Q: What does r2SCAN give for a sheet of Te2SeO7?
A: The calculated widest gap near the Fermi level is 3.700 eV and the calculated gap between filled and empty levels is 3.700 eV.

Q: What does HSE06 give for ZnGeAs<sub>2</sub> (P-4m2)?
A: The density of states within about 0.4 eV of the Fermi level is 0.025 states/eV per atom.

Q: What does rMS-RPBEl give for Ru<sub>Ge</sub> in D019 Fe<sub>3</sub>Ge (on 1 of 6 sublattice sites)?
A: The density of states within about 0.4 eV of the Fermi level is 0.776 states/eV per atom, the spin polarisation near the Fermi level is -19.90 %, the net spin moment of the cell is 43.97 μB and the largest spin moment on one atom is 2.516 μB.

Q: What does LDA (VWN) give for c-Zr<sub>3</sub>N<sub>4</sub>?
A: The calculated widest gap near the Fermi level is 0.612 eV and the calculated gap between filled and empty levels is 0.612 eV.
In the lab, Zr3N4 (I-43d) shows a band gap of 1.6 eV (cubic Th3P4 type, direct; spectroscopy combined with theory, soft X-ray spectroscopy).

Q: What does r²SCAN+rVV10 give for the (11-20) Al<sub>3</sub>Cu<sub>2</sub>Co surface (P3m1) (5.4 Å thin film)?
A: The magnetic moment is 0.24 μB/atom.

Task: estimate the HSE06 result for Ta<sub>Rh</sub><sup>0</sup> in RhRu<sub>2</sub>Ta (P4/mmm) (32-atom supercell).
Answer: density of states within about 0.4 eV of the Fermi level 0.694 states/eV per atom

Q: What does RS-DDH give for a neutral O vacancy (site 4 of 5) in YAgW2O8 (C2/m) (24-atom cell) (remark: doubtful)?
A: The calculated widest gap near the Fermi level is 2.241 eV.

Q: What does HSE06 give for Ir<sub>4</sub>WTa<sub>3</sub> (Pmmm)?
A: The density of states within about 0.4 eV of the Fermi level is 0.469 states/eV per atom.

Q: What does r2SCAN give for P substituting for O (next to 2 Pb) in K2PbO3 (Cmc21) (1 in 18)?
A: The substitution energy is 4.12 eV.

Q: What does PBEsol give for an atomically thin sheet of Ga<sub>2</sub>In<sub>6</sub>TeSe<sub>7</sub>?
A: The calculated widest gap near the Fermi level is 1.616 eV and the calculated gap between filled and empty levels is 1.616 eV.

Q: What does HSE12s give for the (010) ordered Ge<sub>0.75</sub>Si<sub>0.25</sub> surface (Pmm2) (13.0-Å-thick slab passivated with hydrogen)?
A: The electron affinity is 3.54 eV.

Q: What does r2SCAN give for a neutral Zr-on-Ge antisite in Zr3Ge (P1) (32-atom cell, Zr-rich)?
A: The formation energy is 0.95 eV.

Q: What does r2SCAN give for CuScOS (P4/nmm) (remark: doubtful)?
A: The electron effective mass is 1.74 m_e.

Task: estimate the r2SCAN result for B<sub>i</sub><sup>0</sup> in Pd<sub>3</sub>ZrSc<sub>2</sub> (P4/mmm) (supercell size: 24 atoms, reference: pure elements).
Answer: formation energy -0.58 eV

Q: What does r²SCAN+D3(BJ) give for a neutral Nb vacancy in NbW3S6Se2 (P3m1) (48-atom cell, from the pure elements)?
A: The formation energy is 5.97 eV.

Task: estimate the MS0 result for a substitutional hydrogen impurity at the oxygen site (2-fold site) in InSeO₃F (P2₁/m, #11) (site fraction 1/12).
Answer: net spin moment of the cell 1 μB and largest spin moment on one atom 0.418 μB